{"formula": "tetragonal In2NTi6", "sg": "P4/mmm, #123", "case": "Sn_Ti (14-fold site), dopant: Sn, 16.7%", "xc": "r2SCAN", "cell parameter along the c axis [Å]": 8.297, "mean dopant-site bond length (CN = 2) [Å]": 2.289, "per-atom volume change ΔV/V0 [%]": 7.859}
{"formula": "monoclinic MgSe5Sn4", "sg": "C2/m, #12", "case": "I_Se (site 2 of 3), 1 of 15 replaced", "xc": "r2SCAN", "remark": "doubtful: the cells may differ in a second way, such as a distortion that only some of them made, so their differences needn't come from the stated change", "cell parameter along the c axis [Å]": 18.09, "mean dopant-site bond length (CN = 6) [Å]": 3.308, "per-atom volume change ΔV/V0 [%]": 3.893}